r2SCAN with spin–orbit coupling predicts that CoRh5Ir4 in P4/mmm has a magnetic anisotropy constant of 0.51 MJ/m³ and a magnetic anisotropy energy of 0.44 meV per magnetic atom.
r2SCAN with spin–orbit coupling predicts that VNi₉Cu₂ in P4/mmm has a magnetic anisotropy constant of 0.050 MJ/m³ and a magnetic anisotropy energy of 0.010 meV per magnetic atom.
r2SCAN with spin–orbit coupling gives Nb₆FeRu in I4/mmm a magnetic anisotropy constant of -0.052 MJ/m³ and a magnetic anisotropy energy of -0.043 meV per magnetic atom.
r2SCAN with spin–orbit coupling gives MnCoPtZn in F4̄3m a magnetic anisotropy constant of 1.44 MJ/m³ and a magnetic anisotropy energy of 0.24 meV per magnetic atom.